* hydroxylated α-Al2O3(0001) (15.3 bridging OH/nm²), band of the wag of CH2 bonded to C and Zn (mixed with the rock of CH3 bonded to C; one mode per cell) at the reacting site after the step O-SiMe3* + ZnEt2 → O-ZnEt* + SiMe3Et (earlier: SiMe3(NMe2) binds at O-H and loses NMe2 as HNMe2), cell area 1.4 nm²: r²SCAN+rVV10 (remark: the product may have lower forms) portion of the band attributable to the stated motion 49 %
* a-SiO2 with 4.1 surface OH sites per nm², band of the bend of OH bonded to Si (mixed with the Si-O stretch of OH bonded to Si; the lower in wavenumber of 2 such; one mode per cell) at the reacting site after the step O-H* + O-Hf(OH)3* → (O)2Hf(OH)2* + H2O (earlier: HfCl4 binds at O-H and loses Cl as HCl, then H2O replaces the grafted group's Cl with OH, releasing HCl (three times)), cell area 1.5 nm²: r²SCAN+rVV10 (remark: one small patch, and a learned potential made the glass; the product may have lower forms) portion of the band attributable to the stated motion 52 %
* β-Si3N4(0001) with NH2 and NH coverages of 6.0 and 6.0 nm⁻², band of the bend of CH bonded to two C (mixed with the C-C stretch of CH bonded to two C; the highest in wavenumber of 9 such; one mode per cell) at the reacting site after the step N-H* + SiPh(OMe)3 → N-SiPh(OMe)2* + MeOH, cell area 1.5 nm²: r²SCAN+rVV10 (remark: the product may have lower forms) portion of the band attributable to the stated motion 72 %
* Ir(111) surface with a (2×2) overlayer of O in fcc hollows at 0.25 ML coverage, band of the wag of CH2 bonded to C and Ir (one mode per cell) at the reacting site after the step Ru(EtCp)2 → C14H17Ru* + H* (Ru(EtCp)2 dissociates at a C-H bond of an ethyl's CH3), cell area 1.0 nm²: r²SCAN+rVV10 (remark: the product may have lower forms) portion of the band attributable to the stated motion 66 %
* (2×1)-reconstructed Si(100) surface with each dimer atom capped by a single H, band of the skeletal bend at N bonded to two C and Mo (mixed with the skeletal bend at Mo bonded to three N and Si; Mo-N stretch of N bonded to two C and Mo; one mode per cell) at the reacting site after the step Si-H* + Mo(NtBu)2(NMe2)2 → Si-Mo(NtBu)2(NMe2)* + HNMe2, cell area 1.2 nm²: r²SCAN+rVV10 (remark: the product may have lower forms; less sure, as it couples to atoms that were held) portion of the band attributable to the stated motion 22 %
* pristine Al(111) slab, band of the antisymmetric Ru-Al stretch of Al bonded to eight Al and Ru (mixed with the motion of the slab's own bonds; one mode per cell) at the reacting site after the step RuCp2 → Ru(C5H5)* + C5H5*, cell area 1.1 nm²: r²SCAN+rVV10 (remark: the product may have lower forms; less sure, as it couples to atoms that were held) portion of the band attributable to the stated motion 57 %
* HfO2(-111) (monoclinic, hydroxylated, terminal OH 2.3/nm², bridging OH 2.3/nm²), band of the antisymmetric Ti-Cl stretch of Cl bonded to Hf and Ti (mixed with the antisymmetric Hf-O stretch of OH bonded to two Hf; one mode per cell) at the reacting site after the step O-H* + TiCl4 → O-TiCl3* + HCl, cell area 1.3 nm²: r²SCAN+rVV10 (remark: the product may have lower forms; less sure, as it couples to atoms that were held) portion of the band attributable to the stated motion 62 %